First-principles data

Q: What does PW91 give for a neutral In monovacancy (site 3 of 3) in trigonal ordered In0.5Al0.5N in P3m1, No. 156 (cell size N_atoms = 36) (remark: doubtful: the moment doesn't fit the electron count, so bands are partly filled on this k-mesh)?
A: The net spin moment of the cell is 2.859 μB and the largest spin moment on one atom is 0.264 μB.

Q: What does GGA-PBE give for the (11-20) surface of rhombohedral KScSTe in R3m, No. 160 (4.1 Å thick layer)?
A: The surface energy is 0.22 J/m2.